DFT results

| formula | space group | case | method | near-Fermi-level density of states (DOS, window half-width ≈ 0.4 eV) [states/eV per atom] |
|---|---|---|---|---|
| monoclinic SrZn3 | C2/m | substitutional Al on the Zn site (Al_Zn) (site 3 of 3), on 1 of 27 sublattice sites | HISS | 0.396 |